Simulation summary

| Compound | Case | Method | Remark | Result |
|---|---|---|---|---|
| CCHCHCH(C)O adsorbed on Ir(211) | - | RPBE//rev-vdW-DF2 | the same calculation in rev-vdW-DF2 missed its lab check | energy of formation from CH<sub>4</sub>(g), H<sub>2</sub>O(g) and H<sub>2</sub>(g) 7.13 eV |
| one Cl atom replacing one O atom in a-InGaZnO<sub>4</sub> | at an O site originally bonded to Ga at 1.82 Å, Zn at 2.01 Å, In at 2.11 Å, Fermi level at the conduction band minimum, against ½Cl2 and ½O2 | HISS | a learned potential made the glass; not checked against measurements; one site in one model; the ion has left its site, so it's more like an interstitial near a neutral vacancy | formation energy at charge -1 2.83 eV |
| Ti(CH<sub>3</sub>C(CH<sub>2</sub>)CH<sub>3</sub>)(CH<sub>3</sub>)Cl<sub>2</sub> adsorbed on a (110)-oriented, aluminum-terminated Al<sub>3</sub>Ti substrate | - | rev-vdW-DF2 | this method missed its lab check | ΔE<sub>f</sub> [Ti(s), CH<sub>4</sub>(g), HCl(g), H<sub>2</sub>(g) reference] -0.75 eV |
| Al(N(CH3)2)2Cp adsorbed on Al-terminated γ-TiAl(110) | - | optB88-vdW//rev-vdW-DF2 | the same calculation in rev-vdW-DF2 missed its lab check | E<sub>form</sub> vs. Al(N(CH<sub>3</sub>)<sub>2</sub>)2Cp(g) -2.67 eV; ΔE<sub>f</sub> [Al(s), CH<sub>4</sub>(g), NH<sub>3</sub>(g), H<sub>2</sub>(g) reference] 6.24 eV |